{"compound": "monoclinic C₂H₁₂Ga₂N₂", "space_group": "P2₁/c", "system": "+1.5% [001]/[010] shear strain", "method": "r2SCAN+rVV10", "average electron effective mass [m_e]": 1.02}
{"compound": "shcherbinaite (V₂O₅)", "method": "HISS", "average electron effective mass [m_e]": 3.23}